Computed values

- tetragonal MoW3 (space group No. 129): r2SCAN phonon-limited in-plane resistivity ρab at 300 K 5.667 micro-ohm cm, c-axis ρe-ph at 300 K 6.228 micro-ohm cm, electron-phonon coupling parameter 0.270, 300 K electron mean free path 17.15 nm
- hexagonal BaCdCu (space group No. 187): r2SCAN phonon-limited in-plane resistivity ρab at 300 K 22.06 micro-ohm cm, c-axis ρe-ph at 300 K 35.35 micro-ohm cm, electron-phonon coupling parameter 0.466, 300 K electron mean free path 6.875 nm
- rhombohedral AgGa (space group No. 166): PBEsol phonon-limited in-plane resistivity ρab at 300 K 8.039 micro-ohm cm, c-axis ρe-ph at 300 K 10.95 micro-ohm cm, electron-phonon coupling parameter 0.668, 300 K electron mean free path 8.688 nm
- tetragonal AsCu2S4Zn (space group No. 121): PBEsol (remark: doubtful) phonon-limited in-plane resistivity ρab at 300 K 125.8 micro-ohm cm, c-axis ρe-ph at 300 K 273.5 micro-ohm cm, electron-phonon coupling parameter 0.495, 300 K electron mean free path 2.378 nm
- trigonal Ir2Pt (space group No. 164): PBEsol (remark: doubtful) phonon-limited in-plane resistivity ρab at 300 K 6.836 micro-ohm cm
- tetragonal Ru3Ti5 (space group No. 123): r2SCAN phonon-limited in-plane resistivity ρab at 300 K 14.62 micro-ohm cm, c-axis ρe-ph at 300 K 74.25 micro-ohm cm, electron-phonon coupling parameter 0.310, 300 K electron mean free path 7.650 nm
- tetragonal AgMgZr4 (space group No. 123): r2SCAN phonon-limited in-plane resistivity ρab at 300 K 56.75 micro-ohm cm, c-axis ρe-ph at 300 K 48.40 micro-ohm cm, 300 K electron mean free path 4.192 nm
- tetragonal Al6CuLa2Zn (space group No. 99): r2SCAN phonon-limited in-plane resistivity ρab at 300 K 14.90 micro-ohm cm, c-axis ρe-ph at 300 K 40.14 micro-ohm cm, electron-phonon coupling parameter 0.200, 300 K electron mean free path 18.62 nm
- BaSrPd2Ga2 (space group P-3m1): r2SCAN phonon-limited in-plane resistivity ρab at 300 K 28.61 micro-ohm cm, c-axis ρe-ph at 300 K 99.69 micro-ohm cm, electron-phonon coupling parameter 0.644, 300 K electron mean free path 4.631 nm
- tetragonal Ge2Ru2SrY (space group No. 99), lattice fixed to that of SrCaRu2Ge2: PBEsol phonon-limited in-plane resistivity ρab at 300 K 89.81 micro-ohm cm, c-axis ρe-ph at 300 K 79.77 micro-ohm cm, electron-phonon coupling parameter 0.430, 300 K electron mean free path 2.648 nm
- hexagonal scandium monoxide (ScO) (space group No. 194): r2SCAN phonon-limited in-plane resistivity ρab at 300 K 63.01 micro-ohm cm, c-axis ρe-ph at 300 K 14.52 micro-ohm cm, electron-phonon coupling parameter 0.480, 300 K electron mean free path 4.767 nm
- rhombohedral GaNTi2 (space group No. 166): r2SCAN phonon-limited in-plane resistivity ρab at 300 K 23.35 micro-ohm cm, c-axis ρe-ph at 300 K 24.97 micro-ohm cm, electron-phonon coupling parameter 0.318, 300 K electron mean free path 7.441 nm